First-principles data

When a Cd-on-Mg substitution in CaMgSn in Pnma (12.5% Cd) is calculated with DFT (r2SCAN), the D(E) averaged from about 0.4 eV below to about 0.4 eV above E$_F$ is 0.125 states/eV per atom.
We ran HISS on the (110) surface of Rh2CoAl3 in P4/mmm (8.3 Å film) (remark: doubtful) and found that its work function is 4.78 eV.
We ran hybrid DFT (HSE06) on a P-on-S substitution in AgCuGeHgS$_4$ in I$\bar{4}$ (1 in 16) and found that its calculated largest gap near E$_F$ is 0.725 eV and its calculated ε(lowest unoccupied) − ε(highest occupied) is 0.000 eV.
When Ag$_2$In$_3$Sn$_2$ in C2/m is calculated with DFT (PBEsol) (remark: without LO-TO splitting), the highest Γ-point phonon frequency is 152 cm⁻¹.
When a neutral Au-on-Pd antisite (site 4 of 5) in AuBiPd$_{14}$ in P4/mmm (32-atom cell, from the pure elements) is calculated with hybrid DFT (HSE06) (remark: doubtful: it includes the strain energy of another functional's geometry), the E$_f$ is -0.31 eV.
When a two-dimensional crystal of BrIS$_2$Sc$_2$ in Pmm2 (2 layers) is calculated with r2SCAN+rVV10 (remark: doubtful), the ionisation energy is 6.37 eV.
We ran DFT (PBEsol) on Al$_2$MoRu$_3$ in P4/mmm and found that its B$_0$ is 243 GPa.
When a neutral B monovacancy in BInZr$_3$ in Pm$\bar{3}$m (35-atom cell, from the pure elements) is calculated with DFT (r2SCAN), the E$_f$ is 1.86 eV.